Simulation summary

Task: estimate the HSE06 result for a Se-for-S substitution in ZrPS (C2/m) (sublattice concentration 1/10).
Answer: density of electronic states g(E) within roughly 0.4 eV on either side of the Fermi level 0.120 states/eV per atom